Computed values

We ran r²SCAN+rVV10 on VTe2 in P63mc and found that its crystallographic density Dx is 6.420 g/cm^3, its nearest-neighbor distance averaged over all atoms is 2.718 Å, its cell parameter a is 3.679 Å, its unit-cell edge length c is 13.51 Å and its average distance from the V site to its 6 nearest neighbors is 2.718 Å.